DFT-PBEsol gives a thin (10-10)-oriented layer of LaScPd2Ga2 (around 12 Å in thickness) a work function of 4.40 eV.
r²SCAN+SOC gives an AgCu5(110) slab [P4/mmm, no. 123] (t_film = 7.5 Å) a work function of 4.51 eV.
optB88-vdW gives a thin (11-20)-oriented layer of HfZrBiSb (~10 Å thick, outermost Bi replaced by Sn) a work function of 3.89 eV.
DFT-r2SCAN predicts that the (100) surface of Hf2Zr3C5 [C2/m] (9.5 Å film) has a work function of 3.51 eV.
DFT-r2SCAN predicts that a PtAl3(100) slab [Pnma, no. 62] (t_film = 13.7 Å) has a work function of 4.29 eV.
DFT-r2SCAN gives the (110) surface of TiPdCuIn [F-43m] (11.1 Å film) a work function of 4.39 eV.
mBEEF gives a TiTaMo2(110) slab [P4mm, no. 99] (t_film = 11.1 Å) a work function of 4.56 eV.
DFT-PBEsol predicts that a thin (101)-oriented layer of BaMg (~12 Å thick, outermost Ba replaced by Sr) has a work function of 2.76 eV.
DFT (LDA) predicts that a 4H-Ag(11-20) slab (t_film = 5.7 Å) has a work function of 4.55 eV. Experiment gives Ag (phase not stated) a work function of 4.26 eV (relatively uncertain, photoemission).
mBEEF predicts that a Hf2FeIn(110) slab [P4/mmm, no. 123] (t_film = 6.4 Å) has a work function of 4.13 eV.
optB86b-vdW predicts that a thin (100)-oriented layer of IrSn4 (~13 Å thick, outermost Sn replaced by Pb) has a work function of 4.01 eV.
DFT-r2SCAN predicts that a CoCu3(010) slab [C2/m, no. 12] (t_film = 4.9 Å) has a work function of 4.42 eV.